Simulation summary

tetragonal Ca2Zn3TeS4 in I-4m2, No. 119; HSE06; calculated bandgap energy 1.57 eV
trigonal CaMgZnAs2 in P3m1, No. 156; HSE06; calculated bandgap energy 1.56 eV